{"formula": "Ge₃Si₅", "sg": "No. 35", "case": "-0.8% uniaxial strain parallel to [010]", "xc": "GGA-PBEsol", "remark": "without LO-TO splitting", "top optical phonon [cm-1]": 483}
{"formula": "thallium lead iodide TlPbI₃", "sg": "No. 221", "case": "at 4 GPa", "xc": "rVV10", "remark": "without LO-TO splitting", "top optical phonon [cm-1]": 151}
{"formula": "HfTiRu2O8", "sg": "P2/m", "xc": "PET-MAD-S 1.6 (machine-learned potential)", "remark": "without LO-TO splitting", "top optical phonon [cm-1]": 770}
{"formula": "Ta3MoVC5", "sg": "R3m", "xc": "PET-OMAD-S (machine-learned potential)", "remark": "without LO-TO splitting", "top optical phonon [cm-1]": 695}
{"formula": "Nb-Mn-Co-Ga compound NbMnCoGa", "sg": "No. 216", "xc": "SevenNet-l3i5 (machine-learned potential)", "remark": "without LO-TO splitting", "top optical phonon [cm-1]": 224}
{"formula": "Al-Sn compound AlSn", "sg": "No. 194", "case": "same cell size and shape as GaSn", "xc": "WC", "remark": "without LO-TO splitting", "top optical phonon [cm-1]": 252}
{"formula": "indium copper oxide InCu₃O₂", "sg": "No. 166", "xc": "PET-OMAD-S (machine-learned potential)", "remark": "without LO-TO splitting", "top optical phonon [cm-1]": 598}
{"formula": "lead hafnium titanium oxide Pb₂HfTiO₆", "sg": "No. 25", "case": "(001)-plane biaxial strain: +0.8%", "xc": "GGA-PBE", "remark": "without LO-TO splitting", "top optical phonon [cm-1]": 688}
{"formula": "hafnium molybdenum sulfide HfMoS₅", "sg": "No. 107", "xc": "GGA-PBE", "remark": "without LO-TO splitting", "top optical phonon [cm-1]": 500}
{"formula": "SnSi₃C₄", "sg": "No. 215", "xc": "GGA-PBEsol", "remark": "without LO-TO splitting", "top optical phonon [cm-1]": 782}
{"formula": "CdZnSeTe", "sg": "Pmm2", "case": "-2.4% biaxial strain in the (100) plane, other dimensions held", "xc": "Stillinger-Weber (force field)", "remark": "without LO-TO splitting", "top optical phonon [cm-1]": 312}
{"formula": "titanium tin selenide TiSnSe₄", "case": "nanosheet, in-plane strain: +1.5%, biaxial", "xc": "GGA-PBEsol", "remark": "without LO-TO splitting", "top optical phonon [cm-1]": 260}